DFT (r2SCAN) gives rhombohedral Sn₄PbS₃Te₂ [R3m] a formation energy of -0.4 eV/atom.
DFT-PBE predicts that hexagonal CsHgSb [P6₃/mmc] has a formation energy of -0.4 eV/atom.
PET-MAD-S 1.6 (machine-learned potential) gives trigonal Zr₂Si₃C₃Sn₂ [P3m1] (remark: doubtful: it includes the strain energy of another functional's geometry) a formation energy of 0.3 eV/atom.
MACE-MPA-0 (machine-learned potential) gives CaTaB4C4 [P4/m] a formation energy of -0.1 eV/atom.
DFT (r2SCAN) gives hexagonal HfZrN₂ [P6̄m2] (remark: doubtful: it includes the strain energy of another functional's geometry) a formation energy of -2.0 eV/atom.
SevenNet-l3i5 (machine-learned potential) predicts that tetragonal Pb₂STe [P4/mmm] has a formation energy of -0.4 eV/atom.
DFT-PBE predicts that TiMoRu2 [P4/mmm] (remark: doubtful: it includes the strain energy of another functional's geometry) has a formation energy of -0.2 eV/atom.
rev-vdW-DF2 gives orthorhombic PdSeS [Pca2₁] a formation energy of -0.3 eV/atom.
DFT-PBE predicts that SmCo3Ga2 [P6/mmm] has a formation energy of -0.3 eV/atom.
rev-vdW-DF2 predicts that monoclinic TaNbN₂ [Pm] (remark: doubtful: it includes the strain energy of another functional's geometry) has a formation energy of -1.4 eV/atom.
DFT-PBE predicts that La2PbHfO6 [R-3] has a formation energy of -2.9 eV/atom.
SevenNet-0 (machine-learned potential) gives AgPdNi2Si4 [Pm] (remark: doubtful: it relaxed to a cell whose proportions differ from the given one's by over 8%) a formation energy of -0.3 eV/atom.
MACE-MPA-0 (machine-learned potential) gives ScInTe2Se [P2/m] a formation energy of -0.7 eV/atom.
PBE+U predicts that Eu2RhIn6Pb2 [P4/mmm] has a formation energy of -0.4 eV/atom.
PBE+U gives rhombohedral Cr₇PbO₁₂ [R3̄] a formation energy of -2.1 eV/atom.
DFT-PBEsol predicts that rhombohedral TiMo [R3̄m] has a formation energy of 0.2 eV/atom.
SevenNet-0 (machine-learned potential) predicts that Zr6VTe2 [P-62m] has a formation energy of -0.5 eV/atom.
DFT (LDA) gives Cu4VO4 [I-4] a formation energy of -1.2 eV/atom.
SevenNet-0 (machine-learned potential) gives trigonal Cu₂CdSiO₄ [P3̄m1] a formation energy of -0.9 eV/atom.
SCAN predicts that rhombohedral CdAl₄As₄S [R3m] (remark: doubtful: it includes the strain energy of another functional's geometry) has a formation energy of -0.7 eV/atom.
PET-OMat-S+D3(BJ) (machine-learned potential) gives hexagonal PbZnTe₂ [P6̄m2] a formation energy of -0.1 eV/atom.
DFT-PBEsol gives Li3PbGaTe4 [P-43m] a formation energy of -0.5 eV/atom.
DFT (LDA) predicts that rock-salt vanadium nitride [Fm3̄m] has a formation energy of -1.4 eV/atom. Measurements on VN (Fm-3m) find a formation enthalpy of -52 kcal/mol (298 K).
PET-OMat-S (machine-learned potential) gives monoclinic Ti₂AgCu₃Al₂ [Pm] a formation energy of -0.1 eV/atom.
SevenNet-0 (machine-learned potential) gives hexagonal Ca₂ZnO₃ [P6̄m2] a formation energy of -2.3 eV/atom.
DFT (LDA) gives TaReS3Se [P3m1] (remark: doubtful: it includes the strain energy of another functional's geometry) a formation energy of -0.8 eV/atom.
DFT-PBEsol predicts that tetragonal Ga₂Al₂NAs₃ [P4̄m2] has a formation energy of -0.4 eV/atom.
SevenNet-l3i5 (machine-learned potential) predicts that Ir2Ni6GeSi7 [Pm] has a formation energy of -0.5 eV/atom.
DFT-PBEsol predicts that hexagonal Si₄C₃Ge [P6₃mc] (remark: doubtful: it includes the strain energy of another functional's geometry) has a formation energy of 0.1 eV/atom.
DFT-PBE gives orthorhombic Ta₃NbGe₄ [Pmmm] a formation energy of 0.1 eV/atom.
PBE+D3(BJ) gives defect chalcopyrite CdGa2S4 [I-4] (remark: doubtful: it includes the strain energy of another functional's geometry) a formation energy of -0.8 eV/atom.
PBE+D3(BJ) gives rhombohedral scandium aluminate [R3m] a formation energy of -3.0 eV/atom.